Calculations on Ti3Ru3GeSi2 (space group P-62m) with SevenNet-0 (machine-learned potential) (remark: without LO-TO splitting) yield a highest zone-center phonon of 355 cm-1.
With SevenNet-l3i5 (machine-learned potential), we obtain for Ni₃PdPt₄Ga₄ (space group Cm, monoclinic) (remark: without LO-TO splitting) a highest zone-center phonon of 245 cm-1.
Calculations on LaPdAl (space group P6̄m2, hexagonal) with PET-OMAD-S (machine-learned potential) (remark: doubtful: it relaxed to a cell whose proportions differ from the given one's by over 8%; without LO-TO splitting) yield a highest zone-center phonon of 260 cm-1.
With HSE06 hybrid DFT, we obtain for Ba₂NiAg₃Si₂ (space group P3m1, trigonal) (remark: without LO-TO splitting) a highest zone-center phonon of 270 cm-1.
With PET-OMat-S (machine-learned potential), we obtain for In₂Ga₂Al₃Sb₇ (space group R3m, rhombohedral) (remark: without LO-TO splitting) a highest zone-center phonon of 310 cm-1.
With Stillinger-Weber (force field), we obtain for Hg2Cd2S3Te (space group Cm) (remark: without LO-TO splitting) a highest zone-center phonon of 364 cm-1.
With WC, we obtain for YPb₃ (space group Pm3̄m, cubic) (remark: without LO-TO splitting) a highest zone-center phonon of 123 cm-1.
With SevenNet-0 (machine-learned potential), we obtain for CsHF₂ (space group P6₃/mmc, hexagonal) (remark: without LO-TO splitting) a highest zone-center phonon of 1958 cm-1.